Calculated properties

Task: estimate the r2SCAN result for the (21-31) facet of P1 Pd2 in P-62m.
Answer: surface energy 0.80 J/m²

Task: estimate the r2SCAN result for the (100) facet of Au1 Sc2 in Pnma.
Answer: surface energy 1.47 J/m²

Q: What does r²SCAN+rVV10 give for the (100) facet of Os1 Sc2 Tl1 in Fm-3m (another cut)?
A: The surface energy is 1.87 J/m².

Task: estimate the r²SCAN+rVV10 result for the (11-20) facet of Te1 Th1 in P-6m2.
Answer: surface energy 1.12 J/m²

Task: estimate the r2SCAN result for the (20-21) surface of MoP in P-6m2.
Answer: surface energy 2.26 J/m²

Q: What does PBE give for the (110) facet of Ga2 Th3 in P4/mbm?
A: The surface energy is 1.27 J/m².

Task: estimate the r²SCAN+rVV10 result for the (111) facet of Al1 O4 Sb1 in P2_12_12 (remark: may be polar).
Answer: surface energy 1.96 J/m²

Task: estimate the r2SCAN result for the (0001) facet of Be3 La2 Si1 in P6/mmm.
Answer: surface energy 1.36 J/m²